{"compound": "monoclinic IrNiO4", "space_group": "P2/c", "system": "(001) surface, slab thickness = 7.5 Å", "method": "HSE06", "largest atomic spin magnetic moment [Bohr magnetons]": 1.614}
{"compound": "trigonal La2GeI2", "space_group": "P-3m1", "system": "sheet, 2L", "method": "HISS", "effective mass of electrons [mₑ]": 0.27}
{"compound": "tetragonal Cu2SiTe4", "space_group": "P-42m", "method": "TM", "DOS within ~0.4 eV of EF [states/eV per atom]": 0.669}
{"compound": "orthorhombic ZrSnS4", "space_group": "Pmn21", "system": "sheet, 2L", "method": "HSE12s", "computed bandgap energy [eV]": 1.2}